First-principles data

Calculations on a (0 1 0)-oriented surface of Hf3C2N (No. 71) (9.1 Å slab) with AM05 (remark: doubtful: it includes the strain energy of another functional's geometry) yield a specific surface energy of 1.8 J m-2.
With LDA, we obtain for a (1 1 0)-oriented surface of Ti2CrN3 (No. 139) (4.2 Å slab) an electronic density of states near the Fermi level (within about 0.2 eV) of 0.430 states/eV per atom, a DOS spin polarization near EF of -1.78 % and a largest on-site spin moment of 2.457 μ_B.